Simulation summary

- In3TaF6 (space group P-1), wavelength: 633, thickness: 10: r2SCAN red–green coordinate a* 0.00, b* component in CIE L*a*b* color space -2, chroma C* 2, solar absorptivity of a planar surface 42 %, visible light transmittance of a film 10 nm thick 50 %, hyperbolic window width ΔE 0.68 eV
- Cs₄C₂₉ (space group P2/m, #10), wavelength: 633, thickness: 10: PBEsol red–green coordinate a* 18, b* component in CIE L*a*b* color space -7, chroma C* 20, solar absorptivity of a planar surface 64 %, visible light transmittance of a film 10 nm thick 88 %, hyperbolic window width ΔE 0.90 eV